At the PET-OMat-S (machine-learned potential) level, the (001) surface of SrY2Ni4Ga2 in C2/m (7.8 Å film) shows a surface energy per unit area of 1.27 J m⁻².